crystal  space group  system  theory  remark  result
free-standing (101) slab of tetragonal (P42/nmc) ZrO₂ with 6 cation layers  -  planes indexed in a 3.6 Å × 3.6 Å × 5.2 Å cell, no surface passivation, 2 substitutional Sc (Zr site, top cation layer) and 1 vacant O site per 45 Å² cell  PBEsol on r2SCAN+rVV10 geometries  the same calculation in r2SCAN+rVV10 missed its lab check; the doped film is only metastable with the dopants in the middle; includes a rearrangement of a face with the dopants in the middle  E_seg relative to the middle of the film (negative means favorable) -0.466 eV per Sc
ordered Hf₀.₅Zr₀.₅O₂  Pc, #7  Ta-for-Hf substitution complexed with an O vacancy, polar orthorhombic phase, Hf and Zr in alternate (001) planes, charge -2, spin 1/2, on the O site with 1 Hf and 2 Zr at a mean 2.11 Å, about C1 symmetry, nucleus: Zr with 6 O at 2.16 to 2.46 Å and 1 Ta at 2.83 Å, 2.83 Å from the atom with the most spin  HSE  hardly checked against measurements for such a metal; the isotropic part lacks core polarization  b(⁹¹Zr) (axial hf coupling, A∥ = a + 2b) 3.86 MHz
the reaction 5 Ta(N(CH3)2)5(g) + 6 NH3(g) → Ta5N6(s) + 25 HCN(g) + 43/2 H2(g) + 25 CH4(g)  -  -  RPBE//rev-vdW-DF2  this method missed its lab check, putting depositions too far uphill  ZPE-uncorrected reaction energy (electronic energies only) 17.45 eV; reaction Gibbs energy at 200 °C with all gaseous species at partial pressures of 1 bar -31.83 eV; reaction Gibbs energy at 300 °C with all gaseous species at partial pressures of 1 bar -40.37 eV; reaction Gibbs energy at 400 °C with all gaseous species at partial pressures of 1 bar -48.91 eV
the reaction SiH3CH3* → SiH2CH3* + H* on Si-terminated MnP-type RhSi(011) (axes b < a < c) precovered with 20.2 Rh per nm²  -  1.58 nm² cell  optB88-vdW//rev-vdW-DF2  the same calculation in rev-vdW-DF2 missed its lab check on clean surfaces' barriers; the saddle has no imaginary mode on a rigid slab; the saddle is mainly another motion than the bond's breaking; further bonds break past the saddle; it binds differently on the clean surface  change in transition-state energy from the clean surface, with both energies relative to the gas -0.66 eV
bare Ta(110)  -  ordered monolayer of the sulfonic acid C12H26O3S (R-SO3H → RSO3* + ½ H2, R = dodecyl), 3.72 molecules per nm², 2 per cell  rev-vdW-DF2  not checked against measurements  energy of reaction per attached molecule starting from the unfunctionalised substrate and the gas (negative if downhill) -3.45 eV; area-normalized reaction energy with respect to the uncoated substrate and the vapor (negative values favorable) -12.9 eV/nm²; bare-surface work function Φ_0 5.06 eV
one NO molecule on H-terminated porous monolayer h-BN (free-standing, ten-atom two-fused-ring pore, 8 rim atoms with one H each)  -  the relaxed defect's two sides differ, and one is called the upper, in its physisorption well on the way out below  HSE06-D3(BJ) on r2SCAN+rVV10 geometries  -  M_tot (spin) 1 μB; calculated E_gap(Γ) for a sheet supercell of 94 atoms 2.82 eV
the reaction AlH3Cl* → AlH3* + Cl* on Al/Cu-terminated θ-CuAl2(101)  -  -  harmonic transition-state theory on r2SCAN+rVV10//rev-vdW-DF2  the same calculation in rev-vdW-DF2 missed its lab check on barriers  log10 of the forward rate constant in s⁻¹ at 200 °C 11.1; log10 of the forward rate constant in s⁻¹ at 300 °C 11.4; log10 of the forward rate constant in s⁻¹ at 400 °C 11.6; log10 of the reverse rate constant in s⁻¹ at 300 °C, per site at unit coverages 9.4
amorphous InGaZnO₄ generated with a cooling rate of 270 K/ps  -  O atom (bonded to 2 In and 1 Ga; 2.35 Å from the defect) at interstitial H (charge +1; as a hydroxyl; nearest metals Ga at 2.4 Å, Zn at 2.5 Å, Ga at 3.2 Å, Ga at 3.3 Å and In at 3.4 Å)  LAK on r2SCAN geometries  such values missed their lab check; a learned potential made the glass  nuclear quadrupole coupling constant C_Q of ¹⁷O 4.30 MHz
Pt in place of one Si atom 0.3 Å below the Si-terminated C49-TiSi2(021) surface  -  axes a < c < b  rev-vdW-DF2  the real surface would probably be partly covered by its own adatoms  vertical offset of Pt above the highest atoms of the clean substrate -0.40 Å; off-center displacement of Pt 0.50 Å; nearest Pt–Si separation 2.54 Å; nearest Pt–Ti separation 2.60 Å; Bader net atomic charge Q(Pt) -1.04 e; largest atomic displacement in the host lattice 0.29 Å
TiN(111), with a full layer of O in the places of the next N, and H on one O in three  -  band of the O-H stretch of hydrogen-bonded OH bonded to three Ti (the higher in wavenumber of 2 such; one mode per cell) at the reacting site after the step O-H* + MoO2Cl2 → O-MoO2Cl* + HCl, 0.9 nm² cell  r2SCAN+rVV10  such values missed their lab check in r2SCAN+rVV10; an idealized termination; the product may have lower forms  harm. freq. 3486 cm^-1; ν̃_harm with H replaced by ²H 2539 cm^-1
ordered Mg₀.₅Zn₀.₅Se  P4̄m2, #115  La-for-Mg substitution, ordered alloy  DD-RSH-CAM  this method missed its lab check  maximum stable charge state 1 e; minimum stable charge q_min 0.00 e
gaseous V(N(CH3)2)3(HCOO)  -  -  ωB97X-D3(BJ)  -  dipole moment 1.71 D
interstitial F at the coincidence interface of Si-terminated CoSi2(111) with β-Si3N4(0001)  -  area per solute 0.49 nm², supercell with 4:1 surface cells, rotation angle 0°, in-plane strains in Si₃N₄ of -1.2% and -1.2%  GGA-PBEsol  not checked against measurements; an idealized interface, with no sites tried inside the Si3N4; depends on the coverage, as the cell is narrow  segregation energy from its most stable form, which pushes one Co off its site into an interstice, in bulk CoSi2 (negative if bound) (most stable site) -1.68 eV
α-aluminum oxide  R3̄c, #167  Mg-for-Al substitution complexed with H at an interstitial site, μ_tot(q = -1) = 1 μB, μ_tot(q = -2) = 0 μB, q = -1 in a metastable atomic configuration  r²SCAN  one charge is never the lowest (negative U); the pair isn't bound at some charges; this method missed its lab check  ε(−/2−) − E_v 4.53 eV; E_c − ε(−/2−) 2.62 eV
bare Al(111) substrate  -  ordered monolayer of the carboxylic acid C7HF5O2 (R-COOH → RCOO* + ½ H2, R = pentafluorophenyl), 2-molecule cell, 3.63 molecules/nm²  rev-vdW-DF2  this kind of calculation missed its lab check; such changes were mostly too negative; a thicker slab binds a little more weakly  Φ_coated − Φ_uncoated 0.11 eV
Ir in place of one W atom in the top plane of the W(100) surface  -  -  r2SCAN+rVV10 on rescaled rev-vdW-DF2 geometries  the same calculation in rev-vdW-DF2 missed its lab check on pure metals  formation energy of substitutional Ir on the W site (referenced to the elemental solids) -0.99 eV; energy of the impurity at this site relative to the same kind of site 4.6 Å deep (negative means more stable here) -1.53 eV